r²SCAN run on monoclinic hafnium dioxide (space group P2₁/c), nearest-neighbor W_Hf–Sr_Hf pair, most stable geometry for each charge state (remark: not checked against measurements) finished: (0/1−) defect level above the top of the valence band = 2.72 eV, pressure coefficient of the (0/-1) transition level relative to the valence band maximum = 6 meV/GPa, pressure coefficient of EC − ε(0/-1) = -1 meV/GPa
HSE06 run on cubic yttrium(III) oxide (space group Ia-3), Zn_Y, charge 0, spin 1/2, on the Y site with 6 O at a mean 2.28 Å, about C1 symmetry, nucleus: Y with 6 O at 2.22 to 2.33 Å, 2.33 Å from the atom with the most spin (remark: a lower, rearranged state exists; the isotropic part lacks core polarization) finished: smallest-magnitude principal component of A(⁸⁹Y) = 5.88 MHz, yttrium-89 principal hyperfine coupling of intermediate magnitude = 6.16 MHz, yttrium-89 principal hyperfine coupling of greatest magnitude = 6.38 MHz
HSE06 ΔSCF run on SiO2 on Si3N4, N atom (bonded to 1 N at 1.51 Å and 2 Si at 1.72 to 1.82 Å; 2.6 Å from the defect's centre; 3.5 Å into the amorphous Si3N4 from the interface) at interstitial O (charge 0; 2.4 Å into the amorphous Si3N4 from the interface) in a stack (remark: atoms' shifts narrowly missed their lab check; one small model of the interface; atoms move off their sites) finished: N 1s chemical shift from the average binding energy in the bulk-like region of the amorphous Si₃N₄ in the absence of the defect = 1.29 eV
LDA on r²SCAN+rVV10 geometries run on a free-standing (-111) film of 6 cation layers cut from monoclinic (P21/c) ZrO2, bare, doped with 1 Nb for Zr and 1 N for O per 44 Å² cell, dopants in the outermost cation layer (remark: the same calculation in r2SCAN+rVV10 missed its lab check) finished: segregation energy from the film center, negative if favorable = -0.447 eV per Nb